Experimentally, Mg2SiO4 (olivine) has a refractive index of 1.651 (at 589 nm, mean index). Mg2SiO4 in Imma was studied in DFT-PBEsol, where its wavenumber of the lowest-lying optical phonon at the Brillouin zone centre (negative if imaginary) equals 231.1 cm^-1, its mean high-frequency relative permittivity equals 3.142 and its long-wavelength index of refraction (isotropic average) equals 1.773.
Within DFT (r2SCAN), Cd1 Mg1 S1 Se1 in R3m is found to have a formation energy from the elements of -1.18 eV/atom.